- initially clean Ag(100) after adsorption of 24.1 F atoms per nm², reaction 1/2 F2(g) → F(surface), 1.33 nm² cell: rev-vdW-DF2//r2SCAN+rVV10 (remark: r2SCAN+rVV10 missed its lab check; a rebuilt layer, which a real surface needn't reach) mean reaction energy (from zero up to this coverage) -2.25 eV, mean reaction energy (from 18.1 per nm² up to this coverage) -2.13 eV
- germanium (111), monolayer hydrogen-terminated (one H per top Ge atom), after 0.8 H per nm² are replaced by bromine, reaction H(surface) + 1/2 Br2(g) → Br(surface) + 1/2 H2(g), 1.25 nm² cell: rev-vdW-DF2//r2SCAN+rVV10 (remark: r2SCAN+rVV10 missed its lab check on metals) mean reaction energy (from zero up to this coverage) -1.40 eV